crystal, space group, method, result
rhombohedral Na4YNp3Se8, "R-3m, No. 166", r2SCAN+rVV10, effective density of valence states at 300 K 7.6e+19 per cm³; distance to the next valence band of its spin 0.00 eV; distance to the valence top of the other spin 1.69 eV
Li2UTe3, C2/m, HSE06, computed band gap 1.59 eV
hexagonal barium vanadium trisulfide, "P63/mmc, No. 194", r²SCAN, mean interband ε2 from 800 to 2500 nm 8.7
tetragonal Ta2Pd9Sn, "P4/mmm, No. 123", r²SCAN, interband ε2 (3 eV) 22; interband ε2 (5 eV) 7.8